## Cu3K3P2 (R-3m, #166), at p = 2 GPa
r²SCAN results
lowest optical phonon frequency at Γ (imaginary shown as negative): 93.30 cm-1